Calculated properties

[r²SCAN ΔSCF on r²SCAN+rVV10 geometries] bare C54-TiSi2(001), P atom (bonded to 2 Si and 2 Ti of the surface) of reacted PCl3 (split into P (on Si and Ti) and 3 × Cl (on Ti)), coverage 0.64 per nm² (remark: not checked against measurements; the thin slab distorts; the surface is metastable, as it has a lower form; other products may be lower): XPS chemical shift of P 2p3/2 vs. P bonded to 3 Cl in PCl3(g) (adsorbate-free surface work function added) = -7.68 eV, initial-state P 2p3/2 binding energy shift (vs. P bound to 3 Cl in gaseous PCl3, work function of the adsorbate-free surface added) = -4.19 eV, final-state (FS) term of the P 2p3/2 CLS (ref. P bound to 3 Cl in PCl3 gas, adsorbate-free surface WF added) = -3.49 eV
[HSE] ferroelectric orthorhombic hafnium oxide, yttrium incorporated on the hafnium sublattice paired with a hydrogen interstitial, in its lowest form at each charge (remark: not checked against measurements): change in defect formation energy at -1.5% volumetric strain under hydrostatic deformation, charge state 0 = 165 meV, change in defect formation energy at +1.5% volumetric strain under hydrostatic deformation, charge state 0 = -160 meV, strain-induced shift in formation energy under -2% in-plane biaxial strain on (001), charge state q = 0 = 293 meV, strain-induced shift in formation energy under +2% in-plane biaxial strain on (001), charge state q = 0 = -254 meV, ΔE^f (q = 0, σ ∥ [100], ε = -1%) = 42 meV, ΔE^f (q = 0, σ ∥ [100], ε = +1%) = -36 meV
[r²SCAN on HSE06 geometries] β-gallium oxide, iron incorporated on the gallium sublattice, charge -1, spin 2, on the Ga site with 6 O at a mean 2.00 Å, about Cs symmetry, nucleus: O with 2 Ga at 1.80 to 1.89 Å and 1 Fe at 2.08 Å, 2.08 Å from the atom with the most spin, mean of 2 alike: ¹⁷O quadrupole coupling constant = -4.25 MHz, integrated spin magnetization in the atom's Voronoi volume = 0.057 electrons
[HSE] quartz (silica) (P3_221, no. 154), carbon incorporated on the oxygen sublattice paired with germanium incorporated on the silicon sublattice, in its lowest form at each charge (remark: the supercell may bias an open shell's anisotropy; not checked against measurements): E_f(strained) − E_f(unstrained) for q = -1 at EF = E_VBM, hydrostatic ΔV/V0 = -1.5% = 37 meV, E_f(strained) − E_f(unstrained) for q = -1 at EF = E_VBM, hydrostatic ΔV/V0 = +1.5% = -36 meV, formation enthalpy change of the defect in charge state -1 with -2% equibiaxial strain in the (001) plane, Fermi energy at the valence-band edge = 104 meV, formation enthalpy change of the defect in charge state -1 with +2% equibiaxial strain in the (001) plane, Fermi energy at the valence-band edge = -111 meV, ΔE_form (-1% strain, uniaxial stress ∥ [100], q = -1, EF at VBM, most stable orientation) = 14 meV, ΔE_form (+1% strain, uniaxial stress ∥ [100], q = -1, EF at VBM, most stable orientation) = -54 meV
[HSE] scandium ad-atom on a single freestanding sheet of 2H-phase MoTe2 (remark: the same atoms are lower as another defect; the spin is unsure; may be a broken-symmetry spin state; such sites, shapes and spins missed their lab check): N_↑ − N_↓ (q = 0) = 1 Bohr magnetons, N_↑ − N_↓ (q = -1) = 2 Bohr magnetons
[HSE] rutile tin dioxide, niobium incorporated on the tin sublattice paired with zinc incorporated on the tin sublattice, charge +1, spin 1, about C1 symmetry, nucleus: Sn with 6 O at 2.01 to 2.17 Å, 2.17 Å from the atom with the most spin, mean of 2 alike: integrated spin magnetization in the atom's Voronoi volume = -0.006 electrons, s-orbital spin population in the atom's PAW sphere = -0.004 electrons, atomic p spin population ρp (PAW sphere) = -0.007 electrons, d-projected spin magnetization within the atom's PAW sphere = -0.002 electrons, atomic f spin population ρf (PAW sphere) = 0.001 electrons
[binary-encounter-Bethe (BEB) theory on G0W0 levels//ωB97X-D3(BJ)] gaseous Si(NHtBu), name: (tert-butylamido)silicon (remark: not checked against measurements): 50 eV total electron ionisation (EI) cross-section = 17.5 Å², 70 eV total electron ionisation (EI) cross-section = 18.1 Å², 100 eV total electron ionisation (EI) cross-section = 17.3 Å², 200 eV total electron ionisation (EI) cross-section = 13.3 Å², 500 eV total electron ionisation (EI) cross-section = 7.64 Å², 1000 eV total electron ionisation (EI) cross-section = 4.59 Å²
[rev-vdW-DF2] hydroxylated α-Al2O3(0001), with 15.3 bridging OH per nm², band of the rock of CH2 bonded to two C (the higher in wavenumber of 2 such; one mode per cell) at the reacting site after the step Ru(chd)(CO)3 → Ru(chd)(CO)2* + CO (chd = 1,3-cyclohexadiene), 1.4 nm² cell (remark: not checked against measurements; the product may have lower forms): absolute IR intensity A per cell (E-field perpendicular to the surface) = 1.4 km/mol